Calculated properties

Compound; Space group; Case; Method; Remark; Result
UNi4In; F-43m; Ge substituting for In, 1 in 4; DFT (r2SCAN); doubtful: it includes the strain energy of another functional's geometry; substitutional energy -0.56 eV
CrB-type ScSi; Cmcm; (100) surface, 5.9 Å film; r2SCAN+D3(BJ)-ATM; -; electronic density of states near the Fermi level (within about 0.2 eV) 1.069 states/eV per atom
beta-MoSi2; P6222; Mn substituting for Si, 1 in 18; DFT (r2SCAN); -; "a 4.618 Å; cell parameter along the c axis 6.540 Å; average distance from the dopant site to its 10 nearest neighbors 2.630 Å; lattice volume change on a per-atom basis 0.908 %"
K3RbGe2I8; Amm2; -; DFT (r2SCAN); -; conduction-band effective mass 0.15 m_0
Pd4RuTi3; P4/mmm; -; BEEF-vdW; doubtful: it includes the strain energy of another functional's geometry; formation energy per atom -0.59 eV per atom
Sb2Se2Te; R-3m; Ga_Sb, on 1 of 26 sublattice sites; r2SCAN+D3(BJ); -; substitutional energy -0.45 eV
magnesium germanide (Mg2Ge); P4/nmm; Cd_Mg (12-fold site), on 1 of 16 sublattice sites; SOGGA11; -; electronic density of states near the Fermi level (within about 0.4 eV) 0.222 states/eV per atom
Si8Ge5CSn2; Pm; -; DFT (PBEsol); -; formation energy per atom 0.22 eV per atom
In2Ga4AlSb7; Imm2; Se substituting for Sb (next to 1 Ga and 3 In), 1 in 14; PET-OMat-S (machine-learned potential); -; substitutional energy -0.59 eV
sudovikovite (platinum diselenide); -; Au_Pt, on 1 of 9 sublattice sites; r2SCAN+D3(BJ); -; "a 3.761 Å; cell parameter along the c axis 5.029 Å; average distance from the dopant site to its 6 nearest neighbors 2.614 Å; lattice volume change on a per-atom basis -2.257 %"
RuSrP; P4/nmm; -; HSEsol; -; electronic density of states near the Fermi level (within about 0.4 eV) 0.397 states/eV per atom
In3Sn; P4/mmm; Ge substituting for Sn, 1 in 8; DFT (PBEsol); -; substitutional energy 0.37 eV
InAl2N3; Pmn21; -; DFT (PBEsol); -; atomic volume 11.9 Å³ per atom
VFeGa; I4mm; (110) surface, 10.0 Å film; DFT (r2SCAN); -; work function Φ 4.72 eV
zinc telluride (ZnTe); P6_422; Zr_Zn, on 1 of 12 sublattice sites; vdW-DF-cx; doubtful: the moment doesn't fit the electron count, so bands are partly filled on this k-mesh; "net spin magnetic moment per cell 1.555 Bohr magnetons; highest spin moment of any atom 0.767 Bohr magnetons"
MnCa2I6; P-31m; 2D sheet, 1-layer; BLYP+SOC; -; "highest spin moment of any atom 4.317 Bohr magnetons; maximum absolute site-resolved orbital moment m_orb 0.030 Bohr magnetons"
TiNb2Ru4Al; R-3m; neutral C interstitial, 32-atom cell; HISS; -; electronic density of states near the Fermi level (within about 0.4 eV) 0.127 states/eV per atom
Al4NiY2Si2; I4/mmm; v_Y^{0}, pure-element reservoirs, 36-atom supercell; DFT (r2SCAN); -; defect formation enthalpy ΔH_f 2.96 eV
MoMnP2; P6_3/mmc; (11-20) surface plane, 8.0 Å thick; DFT (r2SCAN); doubtful: the cell isn't fully relaxed; work function Φ 4.61 eV
HfMoO4; I41/amd; -; PET-OMat-S (machine-learned potential); -; lowest zone-center optical phonon frequency (negative if imaginary) 97.22 cm⁻¹
Mg2BaSi2; I4/mmm; (100) surface plane, 11.5 Å thick; HSEsol; -; work function Φ 3.22 eV
In2Hf5; P-1; Pb_In, on 1 of 8 sublattice sites; SG4; -; electronic density of states near the Fermi level (within about 0.4 eV) 0.897 states/eV per atom
NiCoRu; I4mm; -; DFT-LDA; doubtful; magnetization M 0.47 μB per atom
Al5CoNb; P4/mmm; -; r2SCAN+rVV10; -; electronic density of states near the Fermi level (within about 0.4 eV) 0.443 states/eV per atom
InTlF3; I4/mmm; -; SevenNet-l3i5 (machine-learned potential); -; "c11 85.22 GPa; c12 10.75 GPa; c13 21.33 GPa; c33 58.79 GPa; c44 -2.55 GPa"
wurtzite-derived beryllium silicon nitride; -; Pd_Si, on 1 of 16 sublattice sites; TASK; -; "net spin magnetic moment per cell 2 Bohr magnetons; highest spin moment of any atom 0.787 Bohr magnetons"
LaYBi2; R-3m; neutral Li interstitial, 28-atom cell, from the pure elements; MACE-MPA-0 (machine-learned potential); -; defect formation enthalpy ΔH_f 0.02 eV
ZnPtRhSc; F-43m; -; DFT (r2SCAN); -; "a 6.250 Å; mass density 11.11 g cm⁻³; mean nearest-neighbour distance 2.706 Å; minimum interatomic distance 2.706 Å"
Pd3Au8; C2/m; neutral Au interstitial, 33-atom cell, Au-rich; DFT (r2SCAN); -; defect formation enthalpy ΔH_f 3.74 eV
Ni5AuSe8; F-43m; v_Se^{0} (next to 1 Au and 3 Ni), 28-atom supercell; PBEsol+DMFT; -; "maximum long-time d-shell magnetic moment in the paramagnetic phase 0.177 Bohr magnetons; maximum equal-time d-shell moment 1.099 Bohr magnetons"
SrAg2Bi2; P4/nmm; (100) surface, 7.1 Å film; hybrid DFT (HSE06); -; electronic density of states near the Fermi level (within about 0.2 eV) 0.355 states/eV per atom
RhNb; Pmma; (100) surface plane, 20.4 Å thick; PET-MAD-S 1.6 (machine-learned potential); -; surface energy 2.23 J m⁻²